{"formula": "vacancy-ordered double perovskite K2PdCl6", "sg": "Fm-3m", "case": "(100) surface", "xc": "r²SCAN+rVV10", "surface energy σ [J/m2]": 0.31}